Computed values

compound  symmetry  case  method  remark  result
bare rutile-phase TiO₂ (110) substrate  -  surface Ti atom (bonded to 5 O, and to N of the adsorbate; 1.0 Å below the adsorbate-free surface's top heavy atom) beside the adsorbed product of the step Hf(NMe2)4 → Hf(NMe2)3* + NMe2*, surface coverage 0.87 nm⁻²  r2SCAN on r2SCAN+rVV10 geometries  the product may have lower forms; less sure, as electrons probably drifted into a level that the hole pulls down  Bader charge of Ti (with the core hole, counting its charge) 2.00 e
*TaF₄ → *TaF₃ + *F on TaSi₂(101̄2) (Si-terminated)  -  -  harmonic transition-state theory on RPBE//rev-vdW-DF2  the barrier may be far too high, as the path may not begin at the reactant's lowest pose  log10 of the forward rate constant in s⁻¹ (200 °C) 2.5; log10 of the forward rate constant in s⁻¹ (300 °C) 4.2; log10 of the forward rate constant in s⁻¹ (400 °C) 5.5; log10 of the backward rate constant in s⁻¹ (300 °C, per site at unit coverages) 7.7
gaseous Rh(acac)2I  -  acac: acetylacetonate  ωB97X-D3(BJ)  -  dipole moment 1.70 D
β-Si₃N₄(0001) surface with OH and NH densities of 6.0 and 6.0 nm⁻², respectively  -  reaction O-H* + SiMe2(NMe2)2 → O-SiMe2(NMe2)* + HNMe2 (SiMe2(NMe2)2 = bis(dimethylamino)dimethylsilane), 1.50 nm² of surface per supercell  optB88-vdW//r2SCAN+rVV10  not checked against measurements; the slab has a lower form  reaction energy (from the separated reactants to the adsorbed products) -2.15 eV; reaction energy (from the separated reactants to the separated products) -1.19 eV; desorption energy of the gaseous product 0.96 eV
amorphous In-Ga-Zn-O (In:Ga:Zn = 1:3:6)  -  Ga atom (neighbours O at 1.82, 1.82 and 1.86 Å; nearest metal Ga at 2.63 Å; 2.13 Å from the defect) at an O vacancy (charge +1; the missing O was bonded to 2 Ga and 1 Zn; nearest metals Ga at 1.1 Å, Ga at 2.1 Å, Zn at 2.4 Å, Zn at 3.1 Å and Zn at 3.6 Å)  LAK on r2SCAN geometries  a learned potential made the glass; this form is never the stable one in HSE06  net s spin on the atom (in its PAW sphere) 0.039 electrons; net p spin on the atom (in its PAW sphere) 0.086 electrons; net d spin on the atom (in its PAW sphere) 0.018 electrons
gas-phase dissociation BMe(NH2) → BMe + NH2  -  -  CCSD(T)//ωB97X-D3(BJ)  not checked against measurements  bond dissociation energy at 0 K 4.44 eV
tetragonal BaRh₂P₂  #139  cell and coordinates from the r²SCAN meta-GGA  DFT-HSE06  -  mean Fermi velocity 6.20 ×10⁵ m/s
iodine abstraction by the Si-terminated CoSi₂(111) surface (SiIN(C(CH₃)(NCH(CH₃)₂))(CH(CH₃)₂)* → SiN(C(CH₃)(NCH(CH₃)₂))(CH(CH₃)₂)* + I*)  -  -  r2SCAN+rVV10//rev-vdW-DF2  the same calculation in rev-vdW-DF2 missed its lab check  activation barrier from the adsorbed reactant 0.82 eV
amorphous Si₂N₂O (1.7 NH₂/nm², 3.4 OH/nm², 3.4 NH/nm²)  -  reaction PH2(tBu) → C4H10P* + H* (by P-H scission, with the H going to the surface's N or O, opening one of the surface's Si-N bonds; PH2(tBu) = (tert-butyl)phosphine), 1.18 nm² of surface per supercell  r2SCAN+rVV10  not checked against measurements; its edge-sharing tetrahedra may be unusually reactive; one patch of a glass that a learned potential made; the slab has a lower form  reaction energy (from the separated reactants to the adsorbed products, with the surface annealed) -0.50 eV
the gas-phase dissociation SnFCl → SnF + Cl  -  -  B2GP-PLYP-D3(BJ)//ωB97X-D3(BJ)  not checked against measurements  bond dissociation energy at 0 K 4.02 eV
bare Cu(111)  -  reaction [C5H7O2]* + Hf(NEtMe)4 → NEtMe* + [C5H7O2]Hf(NEtMe)3* (Hf(NEtMe)4 = tetrakis(ethylmethylamido)hafnium) at a full inhibitor layer of acetylacetone (enol) (bound by Hacac → C5H7O2* + ½ H2; 2.7 per nm²), 1.48 nm² cell  rev-vdW-DF2//r2SCAN+rVV10  not checked against measurements; from a constrained structure, not a true saddle  transition-state energy (relative to the separated reactants) 0.07 eV; activation barrier (from the adsorbed state) 0.98 eV
TiN(111) surface with 1 ML of F at the lattice positions of the next N layer  -  reaction F* + aniline → NHPh* + HF, 0.93 nm² of surface per supercell  r2SCAN+rVV10  this method missed its lab check on barriers  activation barrier (from the adsorbed state) 2.35 eV; transition-state energy (relative to the separated reactants) 1.78 eV